Task: estimate the G0W0 with the Bethe-Salpeter equation (from r²SCAN) result for lithium beryllium phosphate in Pc.
Answer: lowest direct excitonic transition energy from G₀W₀ and the Bethe–Salpeter equation 9.18 eV and calculated exciton binding energy included in the optical gap 1.12 eV

Q: What does HSE give for NaHoO2 in R-3m?
A: The V/N is 13.6 Å3/atom.

Task: estimate the r²SCAN result for boron trioxide in R3m.
Answer: E_f -2.49 eV atom⁻¹
Measurements on B2O3 (phase not stated) find a formation enthalpy of -1263 kJ/mol, or -2.618 eV/atom (298 K).

Task: estimate the r²SCAN result for Pd2TlSe3 in P-3m1.
Answer: magnetic moment 0.00 Bohr magnetons per atom

Task: estimate the r²SCAN result for SnCdSr in P6_3mc.
Answer: calculated density 6.03 g/cm^3, cohesive energy of the solid 2.67 eV atom⁻¹ and total DOS at the Fermi energy 0.05 per eV per atom

Task: estimate the r²SCAN+rVV10 result for TiGeSe3 in P-1.
Answer: E_f -0.81 eV atom⁻¹

Q: What does r²SCAN give for CaGeF6 in P-31c?
A: The calculated E_gap is 7.41 eV.

Q: What does r²SCAN give for InZr3C in Pm-3m?
A: The magnetic moment is 0.00 Bohr magnetons per atom.

Task: estimate the r²SCAN result for CoW5C6 in P-62m (no spin).
Answer: V/N 10.1 Å3/atom

Q: What does r²SCAN give for Ru6ZrP4 in P-6m2?
A: The magnetic moment is 0.00 Bohr magnetons per atom.

Q: What does r²SCAN+rVV10 give for Li5BO4 in I4_1/amd?
A: The calculated density is 2.32 g/cm^3, the energy relative to competing phases is 322 meV/atom and the cohesive energy of the solid is 4.57 eV atom⁻¹.

Task: estimate the r²SCAN result for ordered Mg0.5Zn0.5MnCo2 in P4/mmm.
Answer: E_f 0.09 eV atom⁻¹